DFT results

orthorhombic HfCuKS3 [Cmcm] by r2SCAN → elastic shear modulus 29 GPa, modulus of elasticity 72 GPa
rhombohedral USmN2 [R-3m] by r2SCAN → elastic shear modulus 101 GPa, modulus of elasticity 253 GPa
orthorhombic MnCoO2 [Pna2_1] by r2SCAN+U → elastic shear modulus 30 GPa, modulus of elasticity 83 GPa
triclinic MoSb2Te [P-1] by r2SCAN → elastic shear modulus 31 GPa, modulus of elasticity 76 GPa
cubic Bi12Ir4Ba [Im-3] by r2SCAN → elastic shear modulus 39 GPa, modulus of elasticity 102 GPa
orthorhombic RuLa [Cmcm] by r2SCAN → elastic shear modulus 14 GPa, modulus of elasticity 38 GPa
monoclinic Al18AuPtBa5 [Cm] by r2SCAN → elastic shear modulus 38 GPa, modulus of elasticity 94 GPa
rhombohedral VAl3O6 [R3] by r2SCAN+U → elastic shear modulus 124 GPa, modulus of elasticity 319 GPa